Simulation summary

r²SCAN run on GaFe6 (space group R-3m, no. 166) finished: elastic shear modulus = 71 GPa, tensile modulus = 188 GPa
r²SCAN run on FeLi6H8 (space group Fm-3m, no. 225) finished: elastic shear modulus = 37 GPa, tensile modulus = 86 GPa